DFT results

bcc Mo Σ5 (210)[001] symmetrical tilt grain boundary with Ge impurity, Γ = 1/0.89 atoms/nm² by DFT (r2SCAN) (remark: this method missed its lab check) -> minimum segregation energy over all sites, relative to a substitutional site in bulk Mo (negative if bound) -1.11 eV